Calculations on InS4Y6 in Cmcm with r2SCAN yield an imaginary dielectric function ε_2 (interband only) at 3 eV of 5.2 and an imaginary dielectric function ε_2 (interband only) at 5 eV of 4.2.